Within r2SCAN, CGePb2 [No. 115] is found to have an elastic constant C13 of 47.34 GPa, an elastic constant C33 of 76.23 GPa, an elastic constant C44 of 30.69 GPa, a Poisson's ratio (Hill average) of 0.346, a longitudinal speed of sound in a polycrystal of 3.197 km/s and a transverse speed of sound in a polycrystal of 1.551 km/s.
Within r2SCAN+rVV10, Al2CaHfO6 [No. 123] is found to have an elastic constant C13 of 122.5 GPa, an elastic constant C33 of 416.6 GPa, an elastic constant C44 of 154.8 GPa, a Poisson's ratio (Hill average) of 0.223, a longitudinal speed of sound in a polycrystal of 8.185 km/s and a transverse speed of sound in a polycrystal of 4.886 km/s.
Within LDA, AsW [No. 109] is found to have an elastic constant C13 of 177.2 GPa, an elastic constant C33 of 281.0 GPa and an elastic constant C44 of 83.46 GPa.
MgPb4SnTe6 [No. 164] was studied in PBE, where its elastic constant C13 equals 29.91 GPa, its elastic constant C33 equals 60.95 GPa and its elastic constant C44 equals 31.67 GPa.
Within rev-vdW-DF2, I4PbSn [No. 166] is found to have an elastic constant C13 of 8.94 GPa, an elastic constant C33 of 19.50 GPa, an elastic constant C44 of 6.62 GPa and a Poisson's ratio (Hill average) of 0.285.
Within vdW-DF-C09, AuBi2Ni [No. 164] is found to have an elastic constant C13 of 72.74 GPa, an elastic constant C33 of 138.3 GPa, an elastic constant C44 of 38.27 GPa, a Poisson's ratio (Hill average) of 0.368, a longitudinal speed of sound in a polycrystal of 3.224 km/s and a transverse speed of sound in a polycrystal of 1.472 km/s.
Experimentally, Al (Fm-3m) has a longitudinal speed of sound of 6.42 km/s (298 K). Experimentally, Al (fcc, Fm-3m) has a Poisson's ratio of 0.345. Experimentally, Al (phase not stated) has a transverse speed of sound of 3.04 km/s (rolled, isotropic). hcp Al was studied in LDA, where its elastic constant C13 equals 54.12 GPa, its elastic constant C33 equals 116.8 GPa, its elastic constant C44 equals 12.77 GPa, its Poisson's ratio (Hill average) equals 0.370, its longitudinal speed of sound in a polycrystal equals 6.174 km/s and its transverse speed of sound in a polycrystal equals 2.802 km/s.
Within LDA, AsGa7P6 [No. 160] is found to have an elastic constant C13 of 41.08 GPa, an elastic constant C33 of 180.3 GPa, an elastic constant C44 of 48.66 GPa, a Poisson's ratio (Hill average) of 0.241, a Vickers hardness (empirical estimate) of 8.274 GPa and a longitudinal speed of sound in a polycrystal of 6.020 km/s.
Li2O6SbTa [No. 146] was studied in PBE, where its elastic constant C13 equals 89.56 GPa, its elastic constant C33 equals 275.9 GPa, its elastic constant C44 equals 116.6 GPa, its Poisson's ratio (Hill average) equals 0.202, its longitudinal speed of sound in a polycrystal equals 6.505 km/s and its transverse speed of sound in a polycrystal equals 3.975 km/s.
Within r2SCAN, ordered CdSe0.5Te0.5 [No. 123] (P = 1.5 GPa) is found to have an elastic constant C13 of 43.04 GPa, an elastic constant C33 of 117.0 GPa, an elastic constant C44 of 26.08 GPa, a Poisson's ratio (Hill average) of 0.309, a longitudinal speed of sound in a polycrystal of 3.872 km/s and a transverse speed of sound in a polycrystal of 2.034 km/s.
TiVC2 [P4/mmm] was studied in PBEsol, where its elastic constant C13 equals 127.4 GPa, its elastic constant C33 equals 638.4 GPa, its elastic constant C44 equals 193.0 GPa, its Poisson's ratio (Hill average) equals 0.209, its longitudinal speed of sound in a polycrystal equals 10.28 km/s and its transverse speed of sound in a polycrystal equals 6.232 km/s.
GaLiS2 [No. 156] was studied in LDA, where its elastic constant C13 equals 26.35 GPa, its elastic constant C33 equals 72.19 GPa and its elastic constant C44 equals 13.25 GPa.
Within rev-vdW-DF2, B2NP [No. 187] is found to have an elastic constant C13 of 3.03 GPa, an elastic constant C33 of 34.58 GPa and an elastic constant C44 of 10.57 GPa.
Within r2SCAN, CsKMgTe2 [No. 115] is found to have an elastic constant C13 of 15.00 GPa, an elastic constant C33 of 38.10 GPa, an elastic constant C44 of 5.01 GPa, a Poisson's ratio (Hill average) of 0.351, a longitudinal speed of sound in a polycrystal of 2.879 km/s and a transverse speed of sound in a polycrystal of 1.381 km/s.
Al4SSe2Te [No. 156] was studied in PBE+D3(BJ), where its elastic constant C13 equals 9.98 GPa, its elastic constant C33 equals 34.84 GPa, its elastic constant C44 equals 9.00 GPa and its Poisson's ratio (Hill average) equals 0.247.
Within PBE, Cd2MgSeTe2 [No. 156] is found to have an elastic constant C13 of 25.04 GPa, an elastic constant C33 of 63.86 GPa, an elastic constant C44 of 11.77 GPa, a Poisson's ratio (Hill average) of 0.339, a longitudinal speed of sound in a polycrystal of 3.387 km/s and a transverse speed of sound in a polycrystal of 1.670 km/s.
Within PBE, C2HfW [No. 123] is found to have an elastic constant C13 of 114.1 GPa, an elastic constant C33 of 695.8 GPa, an elastic constant C44 of 175.6 GPa, a Poisson's ratio (Hill average) of 0.228, a longitudinal speed of sound in a polycrystal of 6.335 km/s and a transverse speed of sound in a polycrystal of 3.760 km/s.
Within PBE, Au3SSe3V [No. 160] is found to have an elastic constant C13 of 24.19 GPa, an elastic constant C33 of 51.63 GPa and an elastic constant C44 of 16.61 GPa.
Au2Sr [No. 191] was studied in PBE+D3(BJ), where its elastic constant C13 equals 34.38 GPa, its elastic constant C33 equals 53.95 GPa, its elastic constant C44 equals 24.41 GPa, its Poisson's ratio (Hill average) equals 0.343, its longitudinal speed of sound in a polycrystal equals 2.833 km/s and its transverse speed of sound in a polycrystal equals 1.386 km/s.
Al6P5As [P3m1] was studied in PBEsol, where its elastic constant C13 equals 45.35 GPa, its elastic constant C33 equals 162.1 GPa and its elastic constant C44 equals 39.34 GPa.
Within PBE, BeLiSb [No. 194] is found to have an elastic constant C13 of 8.07 GPa, an elastic constant C33 of 34.19 GPa, an elastic constant C44 of 10.72 GPa, a Poisson's ratio (Hill average) of 0.230, a longitudinal speed of sound in a polycrystal of 4.301 km/s and a transverse speed of sound in a polycrystal of 2.546 km/s.
AsBiCa4O [No. 107] was studied in PBE, where its elastic constant C13 equals 22.68 GPa, its elastic constant C33 equals 80.57 GPa and its elastic constant C44 equals 29.97 GPa.
Within PBE, ordered Sn0.75Si0.25O2 [No. 148] is found to have an elastic constant C13 of 103.4 GPa, an elastic constant C33 of 413.7 GPa, an elastic constant C44 of 89.45 GPa, a Poisson's ratio (Hill average) of 0.283, a longitudinal speed of sound in a polycrystal of 7.242 km/s and a transverse speed of sound in a polycrystal of 3.983 km/s.
Within PBE, RbLi6BiO6 [R-3m] is found to have an elastic constant C13 of 36.07 GPa, an elastic constant C33 of 171.4 GPa, an elastic constant C44 of 47.15 GPa, a Poisson's ratio (Hill average) of 0.250, a longitudinal speed of sound in a polycrystal of 5.594 km/s and a transverse speed of sound in a polycrystal of 3.229 km/s.
Measurements on Sn (I41/amd) find a Poisson's ratio of 0.33 (293 K, annealed), a longitudinal speed of sound of 3380 m/s (293 K) and a transverse speed of sound of 1.67 km/s (293 K, isotropic solid). Within PBE+D3, bct Sn [No. 139] is found to have an elastic constant C13 of 46.46 GPa, an elastic constant C33 of 46.61 GPa, an elastic constant C44 of 20.94 GPa, a Poisson's ratio (Hill average) of 0.419, a longitudinal speed of sound in a polycrystal of 2.871 km/s and a transverse speed of sound in a polycrystal of 1.072 km/s.
HfS3SeZr [No. 156] was studied in PBE+D3(BJ), where its elastic constant C13 equals 9.09 GPa, its elastic constant C33 equals 45.57 GPa, its elastic constant C44 equals 12.90 GPa and its Poisson's ratio (Hill average) equals 0.213.
Mg4SSeTe2 [No. 156] was studied in PBE, where its elastic constant C13 equals 28.54 GPa, its elastic constant C33 equals 62.27 GPa, its elastic constant C44 equals 12.18 GPa, its Poisson's ratio (Hill average) equals 0.345, its longitudinal speed of sound in a polycrystal equals 4.224 km/s and its transverse speed of sound in a polycrystal equals 2.056 km/s.
CdMgO6Zn4 [No. 156] was studied in PBEsol, where its elastic constant C13 equals 101.1 GPa, its elastic constant C33 equals 203.0 GPa and its elastic constant C44 equals 27.53 GPa.
ZrTiCo2P2 [P-4m2] was studied in PBEsol, where its elastic constant C13 equals 122.6 GPa, its elastic constant C33 equals 326.1 GPa, its elastic constant C44 equals 94.96 GPa, its Poisson's ratio (Hill average) equals 0.279, its longitudinal speed of sound in a polycrystal equals 7.159 km/s and its transverse speed of sound in a polycrystal equals 3.966 km/s.
Sc2Se3 [No. 166] was studied in PBE+D3(BJ), where its elastic constant C13 equals 15.59 GPa, its elastic constant C33 equals 54.35 GPa, its elastic constant C44 equals 13.61 GPa and its Poisson's ratio (Hill average) equals 0.249.
Within PBEsol, Al5P4As [I-4] is found to have an elastic constant C13 of 63.88 GPa, an elastic constant C33 of 123.8 GPa, an elastic constant C44 of 57.79 GPa, a Poisson's ratio (Hill average) of 0.275, a Vickers hardness (empirical estimate) of 6.706 GPa and a longitudinal speed of sound in a polycrystal of 7.347 km/s.
Cr2Tl [No. 139] was studied in PBEsol, where its elastic constant C13 equals 141.9 GPa, its elastic constant C33 equals 182.1 GPa, its elastic constant C44 equals 83.37 GPa, its Poisson's ratio (Hill average) equals 0.315, its longitudinal speed of sound in a polycrystal equals 4.751 km/s and its transverse speed of sound in a polycrystal equals 2.469 km/s.